Simulation summary

Within DFT-r2SCAN, Sc11Mg13 [Cmmm, No. 65] is found to have a volume of 23.2 Å³/atom.
K2AgNpO6 [I4/mmm, No. 139] was studied in DFT-r2SCAN (remark: Its Ag is formally divalent, but has no moment here. Opposed spins weren't tried, and may lie lower and have a far wider gap, so this state and its values may be false), where its effective mass of electrons in the (001) plane equals 1.4 m₀.
Within DFT-r2SCAN, CuZn2MnS4 [I-42m, No. 121] is found to have a shear modulus G of 23.9 GPa, a modulus of elasticity of 64.8 GPa, a Poisson ratio of 0.36, a density ρ of 4.06 g/cm3, a bulk modulus of 74.6 GPa and an elastic anisotropy index Aᵁ of 1.2.
Within DFT-r2SCAN, Fe6NiIr [P4/mmm] is found to have a Drude plasma energy ħΩ_p of 4.94 eV, an rms Fermi velocity ⟨v_F²⟩^(1/2) of 5.51 ×10⁵ m/s, a ρ·λ of 14.7 ×10⁻¹⁶ Ω m², a minimum plasma frequency of 4.80 eV, a Drude plasma energy (maximum over directions) of 5.01 eV and a best-axis ρλ of 14.2 ×10⁻¹⁶ Ω m².
CuHf2F11 [C2/c, No. 15] was studied in DFT-HSE06, where its calculated bandgap energy equals 2.85 eV.
ScPd9Ag2 [P4/mmm] was studied in DFT-r2SCAN, where its Drude plasma energy ħΩ_p equals 4.53 eV, its rms Fermi velocity ⟨v_F²⟩^(1/2) equals 3.73 ×10⁵ m/s, its ρ·λ equals 11.6 ×10⁻¹⁶ Ω m², its minimum plasma frequency equals 4.21 eV, its Drude plasma energy (maximum over directions) equals 4.68 eV and its best-axis ρλ equals 11.0 ×10⁻¹⁶ Ω m².
SrAu2Br8 [I422] was studied in r2SCAN+rVV10, where its occupation n_5d per Au atom equals 9.2, its band center ε_5d − E_VBM of occupied Au states equals -3.80 eV, its occupation n_4p per Br atom equals 5.4 and its band center ε_4p − E_VBM of occupied Br states equals -1.67 eV.
Mg3Pt4Al [P4/mmm, No. 123] was studied in DFT-r2SCAN, where its unscreened Drude ħω_p equals 6.10 eV, its lowest volume plasmon energy Ep equals 18.08 eV, its LSPR quality factor −ε′/ε″ (λ = 633 nm) equals 0.53, its solar absorptivity of the opaque material equals 33 %, its luminous transmittance of a 10 nm thick film equals 30 % and its spectral width of the hyperbolic regime equals 0.00 eV.
Within r2SCAN+rVV10, K4AgBr5 [I4] is found to have an in-plane (ab) hole effective mass of 45 m₀ and a hole mass parallel to the c-axis of 0.79 m₀.
K6U5O15(AsO4)2 [P21/c] was studied in DFT-r2SCAN, where its ΔEf equals -2.75 eV/atom.
BaPd4Si12 [Im-3, No. 204] was studied in DFT-r2SCAN, where its Drude plasma energy ħΩ_p equals 3.88 eV, its rms Fermi velocity ⟨v_F²⟩^(1/2) equals 4.49 ×10⁵ m/s and its ρ·λ equals 15.7 ×10⁻¹⁶ Ω m².
Within r2SCAN+rVV10, RbAgS [Cmcm, No. 63] is found to have a Vzz at the S nucleus of -8.57 ×10²¹ V/m², a (Vxx − Vyy)/Vzz at the S site of 0.40, a S quadrupolar coupling constant CQ (absolute value) of 14.4 MHz and a highest ν_NQR(S) of 7.38 MHz.